## α-quartz SiO2 (No. 154), B replacing Si neighboring Ga replacing Si, energetically preferred configuration in each charge state
r2SCAN results
remark: the pair may not be bound; not checked against measurements
lowest principal elastic dipole moment at charge -2 and EF = Ev (positive sign: defect expands the lattice): -3.8 eV
middle eigenvalue of the elastic dipole tensor, charge state -2, EF at the valence band maximum (positive for lattice expansion): -2.5 eV
maximum principal elastic dipole, charge -2, EF − E_VBM = 0 (positive for expansion): 2.3 eV